[r²SCAN] Be2AlO2N (space group No. 160): net moment = 0.00 μB/atom
[r²SCAN] MoAgSi2 (space group P4/nmm): density = 7.48 g/cm³, energy above competing phases = 33 meV/atom, cohesive energy = 4.78 eV/atom, states at Fermi level = 0.15 per eV per atom
[r²SCAN] Sr2Ta4H13 (space group No. 216): net moment = 0.00 μB/atom
[r²SCAN] V3Se4 (space group No. 176), (12-31)-oriented surface: work function = 5.03 eV
[r²SCAN] MnMoO4 (space group Cmcm): computed least direct gap = 2.17 eV
[PBEsol against the same mixture] Dy2ScGe2 (space group No. 127), compare: mixture: energy in PBEsol above the mixture of its competing phases = 3 meV per atom
[r²SCAN] CuV2S4 (space group No. 216): net moment = 0.43 μB/atom
[r²SCAN] Gd2CrNiSi4 (space group No. 59), (010)-oriented surface: surface energy = 1.49 J/m2
[r²SCAN] Cs2LaF5 (space group Cmcm), (110) surface: ionization energy = 6.85 eV
[r²SCAN+rVV10] BaMgS2 (space group No. 62), (101)-oriented surface: surface energy = 0.72 J/m2
[r²SCAN+rVV10] tricopper diphosphide (space group No. 14), nonmagnetic calculation: computed band gap = 0.00 eV
[r²SCAN] ZrMn2FeIr4Ga2 (space group No. 123) (remark: the magnetic order is undecided): net moment = 0.23 μB/atom
[r²SCAN+U] NaCaCoF6 (space group No. 150) (remark: the magnetic order is undecided): largest atomic moment = 3.17 μB, magnetisation = 0.13 T, lead of parallel spins over the best other order = -0.1 meV per magnetic atom
[r²SCAN] TaPt2B (space group No. 164): volume = 13.3 Å³/atom
[r²SCAN] LaTaReO6 (space group No. 118): magnetisation with spins free to turn = 0.00 T, net moment per magnetic atom with spins free to turn = 0.00 μB
[r²SCAN+rVV10] Mg3Te2Se (space group No. 9), (101)-oriented surface: surface energy = 0.51 J/m2
[r²SCAN] Sc2HfN (space group No. 12): volume = 17.9 Å³/atom
[r²SCAN] La2CoN2 (space group No. 139): computed band gap = 0.00 eV
[r²SCAN+rVV10] LaSc2NbS6 (space group No. 14): density = 4.00 g/cm³, energy above competing phases = 57 meV/atom, cohesive energy = 5.85 eV/atom
[r²SCAN] GeRuO3 (space group No. 15): energy of formation = -1.10 eV/atom
[r²SCAN+rVV10] Rb3SeS2 (space group No. 71): bulk modulus = 16 GPa
[r²SCAN+rVV10] YbYI5 (space group No. 14): volume = 40.4 Å³/atom
[r²SCAN] SrMoFe (space group P4/nmm): density = 5.04 g/cm³, energy above competing phases = 460 meV/atom, cohesive energy = 3.57 eV/atom, states at Fermi level = 0.75 per eV per atom
[r²SCAN] BaIn2ZrN4 (space group No. 121): net moment = 0.00 μB/atom
[r²SCAN] MgCo2Be8Si (space group No. 122): energy of formation = -0.18 eV/atom
[r²SCAN] Ba3SrTa2Mo2O12 (space group No. 224), (210)-oriented surface (remark: may be polar): surface energy = 1.58 J/m2
[r²SCAN] Ni3AuS4 (space group No. 166): shear modulus = 31 GPa, Young's modulus = 84 GPa
[r²SCAN+U] Cu3WO5 (space group No. 51): density = 6.30 g/cm³, energy above competing phases = 82 meV/atom
[r²SCAN+rVV10] Y4TiF16 (space group No. 4): density = 4.32 g/cm³, energy above competing phases = 47 meV/atom, cohesive energy = 6.03 eV/atom
[r²SCAN] Pt4Ge5 (space group No. 11): energy of formation = -0.43 eV/atom
[r²SCAN+U] MnFeF5 (space group No. 15): net moment = 0.00 μB/atom
[r²SCAN] barium monoferrite (space group No. 166): density = 3.09 g/cm³, energy above competing phases = 153 meV/atom, cohesive energy = 5.27 eV/atom; vs measured: BaFe2O4 (hexagonal, P63/mmc): density = 4.78 g/cm³ (298 K, X-ray)